Computed values

crystal, symmetry, case, theory, remark, result
C, "Fd-3m, No. 227", "H_i center, μ_tot(q = +1) = 0 μB, μ_tot(q = 0) = 1 μB", r2SCAN, this method missed its lab check, (+1/0) charge transition level above the VBM 0.97 eV; (+1/0) charge transition level below the CBM 3.39 eV
W(CH3)3(CH)* fragmentation step giving W(CH3)2(CH)* + CH3* on an W(110) slab, -, -, optB88-vdW//rev-vdW-DF2, this method puts whole depositions too far uphill, reaction energy with each species adsorbed separately -0.71 eV
non-crystalline HfSiO4, -, "reaction Hf-O + NH3 → Hf-NH2 + H-O of one molecule with one Hf-O bond, lowest obtained in a survey of bonds of the same type", rev-vdW-DF2 on r2SCAN+rVV10 geometries, "barely checked against measurements; a learned potential made the glass; probably about 0.2 eV too low, to judge by coupled cluster on molecules; the search is unsure in glasses with a metal; the attacked bond doesn't fully break", relative TS energy ΔETS (w.r.t. the gas-phase reactant and guest-free glass) -0.14 eV
electron ionization of gaseous BH3(CO) with neutral loss of BH3 to leave CO⁺ and 2 free electrons, -, -, ωB97M-V//ωB97X-D3(BJ), not checked against measurements, 0 K thermochemical limit for the reaction 15.27 eV
gaseous SiMe2(SiH3), -, name: dimethyl(silyl)silicon, ωB97X-D3(BJ), -, Hirshfeld charge at the Si center 0.19 e; Hirshfeld charge q(CH3) of each methyl ligand -0.07 e; Hirshfeld group charge q(silyl) -0.05 e; Hirshfeld spin population on the central Si atom 0.73; Hirshfeld spin population on each methyl ligand 0.07; Hirshfeld ρ_spin(SiH₃) 0.12
α-cristobalite SiO2(101) with 4.9 Q³ silanols/nm², -, "C atom (in C8H19HfN2; bonded to 2 H, N and C; one of 3 alike) of the adsorbed product of the step O-Hf(NEt2)3* → O-Hf(NEt2)(NEtCHMe)* + HNEt2 (earlier: Hf(NEt2)4 binds at O-H and loses NEt2 as HNEt2), surface coverage 0.61 nm⁻²", PBEsol ΔSCF on r2SCAN+rVV10 geometries, not checked against measurements; the product may have lower forms, "core-level C 1s binding-energy shift (relative to C bonded to 2 H, N and C in gaseous Hf(NEt2)4) 0.00 eV"
the reaction CH3CHCH* → CH2CHCH* + H* on Si/Ti-terminated C54-TiSi2(131) (axes a < b < c), -, -, rev-vdW-DF2, this method missed its lab check, "forward barrier Ea,fwd, referenced to the adsorbed reactant 0.32 eV"
"fluorinated ZnO(10-10) in the wurtzite structure, 11.9×10¹⁴ F/cm²", -, "reaction Zn* + F* + H2O(g) → Zn(OH)* + HF(g) at a top Zn atom (originally bonded to 4 F and 1 O), cell area 1.34 nm²", RPBE//r2SCAN+rVV10, "not checked against measurements; the surface is metastable, as it has a lower form", energy change on ligand uptake 0.08 eV
amorphous In-Zn mixed oxide with a molar In-to-Zn ratio of 5:1, -, "O atom (bonded to 3 In; 3.81 Å from the defect) at interstitial H (charge +1; as a hydroxyl; nearest metals In at 2.5 Å, In at 2.6 Å, In at 2.7 Å, In at 2.9 Å and In at 3.0 Å)", r2SCAN, "not checked against measurements; a learned potential made the glass; without the cell's charged background, about 0.2 eV higher per unit of positive charge; with the core hole its sign may differ", initial-state O 1s binding energy relative to the average for oxygen in the defect-free film 0.05 eV; initial-state O 1s core-level shift (CLS) from the same atom's binding energy in the pristine structure 0.16 eV
non-crystalline In–Ga–Zn oxide with [In]:[Ga]:[Zn] = 2:1:2, -, "Zn atom (bonded to 4 O; 3.52 Å from the defect) at an O vacancy (charge +2; the missing O was bonded to 2 In, 1 Ga and 1 Zn; nearest metals Zn at 1.9 Å, Ga at 2.0 Å, In at 2.4 Å, In at 2.6 Å and Ga at 3.3 Å)", r2SCAN, "not checked against measurements; a learned potential made the glass; without the cell's charged background, about 0.2 eV higher per unit of positive charge; with the core hole its sign may differ", initial-state Zn 1s binding energy relative to the average for zinc in the defect-free film 0.02 eV; initial-state Zn 1s core-level shift (CLS) from the same atom's binding energy in the pristine structure 0.29 eV
OH-terminated amorphous InGaZnO4 (6.9 OH nm⁻²), -, "Cl atom (bonded to Al, and to Zn of the surface; accepting an H bond from O) of intact adsorbed AlMe2Cl, surface coverage 0.86 nm⁻²", HSE06 ΔSCF on r2SCAN+rVV10 geometries, "its lab check passed, but had no case like this; one small patch, and a learned potential made the glass; the surface is metastable, as it has a lower form; a bond of the surface opens", binding energy Eb of the chlorine 2p3/2 level with respect to the vacuum level of the surface without adsorbates (calibrated to one measured line) 204.12 eV
Cu2O(100) with 5.6×10¹⁴ cm⁻² bridging OH (copper native oxide model), -, "reaction O-H* + Hf(NMe2)4 → O-Hf(NMe2)3* + HNMe2 (Hf(NMe2)4 = tetrakis(dimethylamido)hafnium) at a full inhibitor layer of 3-hexyne (bound by hexyne + H* → C6H11*; 2.8 per nm²), 1.43 nm² periodic slab, gas held at 10 Pa", transition-state theory on optB88-vdW//r2SCAN+rVV10, not checked against measurements; with estimated vibrations, Arrhenius Ea of the reaction from the adsorbed state at 250 °C 2.00 eV; log10[k(250 °C)/s⁻¹] for the adsorbed precursor state reacting -9.4; log10 of the reverse rate constant in s⁻¹ at 250 °C 13.0; log10 γ (γ = reaction probability per collision) at 250 °C -22.1
gas-phase dissociation BH(OEt)⁻ → BH + OEt⁻, -, -, ωB97M-V//ωB97X-D3(BJ), not checked against measurements, energy of dissociation at 0 K 3.59 eV
the gas-phase dissociation AlH(OEt) → Al(OEt) + H, -, -, CCSD(T)//ωB97X-D3(BJ), not checked against measurements, BDE at 0 K 1.42 eV
Cs (single atom) / free-standing 1L h-BN with one V_B, -, at the top of the penetration barrier, r2SCAN+rVV10, -, E_def of the sheet 6.64 eV
wurtzite-structure AlN with 8.33% of its cation sites occupied by Lu, -, "(0001) film, in-plane biaxial strain -3%, a single quasi-random Al44Lu4N48 configuration", HSE06 on r2SCAN+rVV10 geometries, this method missed its lab check, computed Eg (counting any defect levels) 5.44 eV
SiH3Cl* → SiH2Cl* + H* on the Si-terminated tetragonal WSi2(112) surface, -, -, rev-vdW-DF2, the saddle is mainly another motion than the bond's breaking, "Si-H bond length in the transition state (breaking bond) 1.56 angstrom; imaginary frequency of the transition state (magnitude, rigid slab) 90 cm-1; net Bader charge on the adsorbate in the activated complex -0.19 e; E_ZPE(TS) − E_ZPE(IS) -0.08 eV"
"initially bare Al(110), after adsorbing 17.8 F per nm²", -, 0.90 nm² cell, rev-vdW-DF2//r2SCAN+rVV10, "a rebuilt layer, which a real surface needn't reach; r2SCAN+rVV10 missed its lab check on level shifts", work function Φ 4.05 eV; work function shift with respect to the unmodified surface -0.21 eV
dissociation of adsorbed SiHCH3 into SiCH3* and H* on Si-terminated CoSi2(111), -, -, harmonic transition-state theory on RPBE//rev-vdW-DF2, "the barrier may be too low, as DFT didn't follow the whole path", "200 °C forward rate constant, log10(k/s⁻¹) 4.5; 300 °C forward rate constant, log10(k/s⁻¹) 5.9; 400 °C forward rate constant, log10(k/s⁻¹) 6.9; 300 °C reverse rate constant per site at unit coverages, log10(k/s⁻¹) 2.4"
2×1-reconstructed Si(100) slab with both atoms of every dimer singly Cl-terminated, -, "surface Si atom (bonded to 3 Si, and to N of the adsorbate; 1.7 Å below the adsorbate-free surface's top heavy atom) beside reacted Zr(NMe2)4 (split into C6H18ClN3Zr (with Cl from the slab, with no bond to the surface) and C2H6N (on Si)), surface coverage 0.85 nm⁻²", PBEsol ΔSCF on r2SCAN+rVV10 geometries, "its lab check passed, but had no case like this; other products may be lower", binding energy Eb of the silicon 2p3/2 level with respect to the vacuum level of the surface without adsorbates (calibrated to one measured line) 105.66 eV; ΔBE(Si 2p3/2) vs. the substrate peak 0.65 eV
Ta, Im-3m, "free-standing 0.7 nm thick (110) film, 3 atomic layers, with 6.5 N atoms/nm² adsorbed in an ordered layer on the top face, 300 K, current along [001]", RPBE on rescaled r2SCAN geometries, not checked against measurements, ballistic-limit G/W 9.88 G₀/nm; Sharvin conductance per unit cross section GSh/A 1.08 ×10¹⁵ S/m²; ballistic conductance per unit area relative to bulk 0.620; (σ/τ)/(σ/τ)_bulk at equal constant τ 0.462; ballistic conductance normalised by that of the bare film for the same transport direction 0.597
amorphous In-Ga-Zn oxide (In:Ga:Zn = 2:2:1), -, "Zn atom (bonded to 5 O; 2.51 Å from the defect) at interstitial H (charge -1; as a hydroxyl; nearest metals Zn at 2.5 Å, In at 2.6 Å, In at 2.6 Å, Zn at 2.9 Å and Ga at 3.0 Å)", r2SCAN, "such values missed their lab check; a learned potential made the glass; metals trap two of the electrons, and in HSE06 such forms are almost never as stable as charge +1; includes a lasting rearrangement of the glass", C_Q(⁶⁷Zn) 12.3 MHz; EFG asymmetry parameter η 0.40
HfZrO4, "Pc, No. 7", "F_O center, chemically ordered alloy, most stable configuration at every charge state", r2SCAN, its two charges lie on unlike sites or axes; not checked against measurements, (+1/0) charge transition level above the VBM 4.43 eV; pressure coefficient of ε(+1/0) − EV 14 meV/GPa; ∂(E_CBM − ε(+1/0))/∂P -1 meV/GPa
gas-phase dissociation Ru(acac)2(CO)⁻ → Ru(acac)2⁻ + CO, -, acac: acetylacetonato, ωB97M-V//ωB97X-D3(BJ), not checked against measurements, energy of dissociation at 0 K 1.63 eV
"surface reaction SiF2N(CH3)2_ads → N(CH3)2_ads + SiF2_ads on NiSi2(111), Si termination", -, -, rev-vdW-DF2, not checked against measurements, reaction energy with each species adsorbed separately 0.36 eV
m-HfO2, -, "v_O center, O sublattice position coordinated by 3 Hf atoms, mean separation 2.08 Å, total spin magnetization 1 μB (charge state +1), 0 μB (charge state 0), metastable state of the 0 defect", HISS, -, "configuration-coordinate difference ΔQ between the q = +1 and q = 0 equilibrium geometries 3.43 amu^½ Å; largest atom displacement on changing charge state, +1/0 0.17 angstrom"
Ru(0001)-(2×2) with 0.25 ML of O in hcp sites, -, "B atom (in BH2; bonded to 2 H, and to O and 3 Ru of the surface) of reacted BH3 (split into BH2 (on O and Ru) and H (on Ru)), surface coverage 0.99 nm⁻²", RPBE ΔSCF on r2SCAN+rVV10 geometries, not checked against measurements; other products may be lower, XPS chemical shift of B 1s vs. B bonded to 3 H in BH3(g) (adsorbate-free surface work function added) -3.26 eV
reaction Ti(N(CH3)2)2Cl2* + H* → Ti(N(CH3)2)2Cl* + HCl* on Al-terminated γ-TiAl(110), -, -, optB88-vdW//rev-vdW-DF2, the same calculation in rev-vdW-DF2 missed its lab check, activation barrier from reactants adsorbed at infinite separation 2.41 eV
Al3Sc (100), "Pm-3m, No. 221", outer planes as cut: Al2/AlSc/Al2/AlSc at depths of 0.0/2.0/4.1/6.1 Å, r2SCAN+rVV10//rev-vdW-DF2, not checked against measurements, surface energy σ (at mid-range chemical potentials) 1.63 J m⁻²
bare Mo(110) surface, -, "MoCl5 adsorbed on a full inhibitor layer of trimethoxy(propyl)silane (bound by Si(nPr)(OMe)3 → SiC5H13O2* + CH2O* + ½ H2; 2.0 per nm²), less one molecule per cell,, supercell area of 1.54 nm²", transition-state theory on r2SCAN+rVV10, not checked against measurements; with estimated vibrations, Arrhenius activation energy of molecular desorption at 400 °C 7.14 eV; log10 of the pre-exponential factor for molecular desorption in s⁻¹ at 400 °C 18.1; log10 of the rate coefficient for molecular desorption in s⁻¹ at 250 °C -50.7; log10 of the rate coefficient for molecular desorption in s⁻¹ at 400 °C -35.4; log10 of the rate coefficient for molecular desorption in s⁻¹ at 550 °C -25.7
H-covered AlN(0001)-2×2 with N adatoms, -, "reaction AlCl3(g) + H* → AlCl2* + HCl(g) (exchange with a surface group; the molecule's Cl atom bonds to the surface group's H atom, and the rest of the molecule stays on the surface) at a surface N adatom, 1.00 nm² cell", r2SCAN+rVV10, not checked against measurements; no saddle was found, activation barrier from the adsorbed state 2.07 eV
Pd2Si, "P-62m, No. 189", O_i migration, r2SCAN+rVV10 on rescaled r2SCAN geometries, not checked against measurements; reaching this path from the most stable site may cost more, [001] migration barrier ΔE_mig without zero-point vibrational energy (ZPVE) 1.04 eV; Em along [001] (incl. r2SCAN ZPE) 1.04 eV